We ran r2SCAN + transition-state theory on oxygen vacancy in amorphous In–Ga–Zn–O (In:Ga:Zn = 3:2:1) (174-atom sample no. 5) (remark: a learned potential made the glass; not checked against measurements) and found that its log₁₀ D_eff (cm² s⁻¹) at 100 °C, accounting for trapping in charge state 0, with the Fermi level at the conduction-band minimum is -18.0, its log₁₀ D_eff (cm² s⁻¹) at 200 °C, accounting for trapping in charge state 0, with the Fermi level at the conduction-band minimum is -14.6, its log₁₀ D_eff (cm² s⁻¹) at 300 °C, accounting for trapping in charge state 0, with the Fermi level at the conduction-band minimum is -12.4 and its log₁₀ D_eff (cm² s⁻¹) at 400 °C, accounting for trapping in charge state 0, with the Fermi level at the conduction-band minimum is -10.9. We ran DD-PBE0 + transition-state theory with r2SCAN prefactors on H at an interstitial site in amorphous In-Zn oxide (In:Zn = 1:2 at. ratio) (156-atom sample no. 3) (remark: a learned potential made the glass; the activation energy is too high, to judge by measurements) and found that its log10 diffusion coefficient (cm²/s) of the defect with charge +1 at T = 100 °C is -20.2, its log10 diffusion coefficient (cm²/s) of the defect with charge +1 at T = 200 °C is -16.0, its log10 diffusion coefficient (cm²/s) of the defect with charge +1 at T = 300 °C is -13.2 and its log10 diffusion coefficient (cm²/s) of the defect with charge +1 at T = 400 °C is -11.3.